Simulation summary

Cs2AuF4 (space group I4/mmm), -1.2% biaxial strain in the (001) plane by PET-MAD-S 1.6 (machine-learned potential) => energy difference ΔE with respect to the unstrained lattice 1.048 meV/atom, half-trace of the in-plane stress tensor (compression negative) -0.625 GPa
pyrochlore Y2Hf2O7 (space group Fd-3m), +0.5% uniaxial strain along [110] by PBE => energy difference ΔE with respect to the unstrained lattice 0.204 meV/atom, applied uniaxial stress (σ > 0 for tension) 1.166 GPa
2H-WSSe, +2% biaxial strain in the (0001) plane, other dimensions held by PET-OMAD-S+D3(BJ) (machine-learned potential) => energy difference ΔE with respect to the unstrained lattice 12.97 meV/atom, half-trace of the in-plane stress tensor (compression negative) 5.654 GPa
TiNb2TaC4 (space group P2/m), +4.5% uniaxial strain along [100] by MACE-MPA-0 (machine-learned potential) => energy difference ΔE with respect to the unstrained lattice 30.77 meV/atom, applied uniaxial stress (σ > 0 for tension) 19.53 GPa
AgInSeTe (space group I212121), -2.4% biaxial strain in the (001) plane, other dimensions held by PET-OMAD-S (machine-learned potential) => energy difference ΔE with respect to the unstrained lattice 11.22 meV/atom, half-trace of the in-plane stress tensor (compression negative) -2.634 GPa
YAlO3 (space group R-3c), -2.4% uniaxial strain along [0001] by PET-OMat-S (machine-learned potential) => energy difference ΔE with respect to the unstrained lattice 6.133 meV/atom, applied uniaxial stress (σ > 0 for tension) -8.106 GPa
ordered Ta0.5Nb0.5C (space group R-3m), -1.5% biaxial strain in the (0001) plane, other dimensions held by LDA (remark: doubtful) => energy difference ΔE with respect to the unstrained lattice 12.88 meV/atom
CoZrN2Cl (space group F222), +3.6% biaxial strain in the (001) plane, other dimensions held by MACE-MPA-0 (machine-learned potential) (remark: doubtful: it relaxed to a cell whose proportions differ from the given one's by over 8%) => energy difference ΔE with respect to the unstrained lattice 23.21 meV/atom, half-trace of the in-plane stress tensor (compression negative) 6.064 GPa
wurtzite BeO, +3% uniaxial strain along [11-20], other dimensions held by MACE-MPA-0 (machine-learned potential) => energy difference ΔE with respect to the unstrained lattice 6.999 meV/atom, applied uniaxial stress (σ > 0 for tension) 10.24 GPa
CsCu2Br3 (space group Cmcm), -3.6% biaxial strain in the (001) plane by PBE => energy difference ΔE with respect to the unstrained lattice 3.178 meV/atom, half-trace of the in-plane stress tensor (compression negative) -0.415 GPa
WZ InP, +3% uniaxial strain along [0001] by GFN1-xTB (tight binding) => energy difference ΔE with respect to the unstrained lattice 7.485 meV/atom, applied uniaxial stress (σ > 0 for tension) 3.017 GPa
AlBN2 (space group R3m), +2% biaxial strain in the (0001) plane, other dimensions held by PBEsol => energy difference ΔE with respect to the unstrained lattice 11.58 meV/atom, half-trace of the in-plane stress tensor (compression negative) 11.10 GPa
anatase TiO2 (space group I41/amd), -2.25% uniaxial strain along [001], other dimensions held by Buckingham (force field) => energy difference ΔE with respect to the unstrained lattice 3.776 meV/atom, applied uniaxial stress (σ > 0 for tension) -4.807 GPa
In2GeHfO7 (space group Cm), -1.5% biaxial strain in the (001) plane by PBEsol => energy difference ΔE with respect to the unstrained lattice 4.358 meV/atom, half-trace of the in-plane stress tensor (compression negative) -3.136 GPa
CdHgZnS3 (space group Imm2), +4.5% shear strain between [001] and [100] by PET-MAD-S 1.6 (machine-learned potential) => energy difference ΔE with respect to the unstrained lattice 4.345 meV/atom, stress in shear 1.296 GPa
GaB3As2Sb2 (space group P3m1), -0.8% uniaxial strain along [0001] by SevenNet-l3i5 (machine-learned potential) => energy difference ΔE with respect to the unstrained lattice 0.624 meV/atom, applied uniaxial stress (σ > 0 for tension) -1.391 GPa
TiTaGe2 (space group Pmm2), +1% biaxial strain in the (100) plane by MACE-MPA-0 (machine-learned potential) => energy difference ΔE with respect to the unstrained lattice 1.618 meV/atom, half-trace of the in-plane stress tensor (compression negative) 1.642 GPa
CsCl-type LaZn, -3% biaxial strain in the (111) plane by PET-OMAD-S (machine-learned potential) => energy difference ΔE with respect to the unstrained lattice 14.69 meV/atom, half-trace of the in-plane stress tensor (compression negative) -3.261 GPa
CdZn4Se5 (space group I-4m2), -3% biaxial strain in the (100) plane by PET-OMAD-S (machine-learned potential) => energy difference ΔE with respect to the unstrained lattice 14.33 meV/atom, half-trace of the in-plane stress tensor (compression negative) -3.260 GPa
AlNbO4 (space group Cmmm), +3% uniaxial strain along [001] by r²SCAN => energy difference ΔE with respect to the unstrained lattice 10.87 meV/atom, applied uniaxial stress (σ > 0 for tension) 11.09 GPa
polar orthorhombic ZrO2, -2% biaxial strain in the (001) plane by r²SCAN => energy difference ΔE with respect to the unstrained lattice 14.22 meV/atom, half-trace of the in-plane stress tensor (compression negative) -9.820 GPa
BeLa3PS4 (space group P-43m), +3.6% biaxial strain in the (111) plane, other dimensions held by PBEsol => energy difference ΔE with respect to the unstrained lattice 30.32 meV/atom, half-trace of the in-plane stress tensor (compression negative) 5.113 GPa
TiV2 (space group Fd-3m), -1.5% uniaxial strain along [111] by PET-OMat-S (machine-learned potential) => energy difference ΔE with respect to the unstrained lattice -0.078 meV/atom, applied uniaxial stress (σ > 0 for tension) 0.001 GPa
YCrO4 (space group I41/a), -2% biaxial strain in the (001) plane by PET-OMat-S (machine-learned potential) => energy difference ΔE with respect to the unstrained lattice 8.134 meV/atom, half-trace of the in-plane stress tensor (compression negative) -5.566 GPa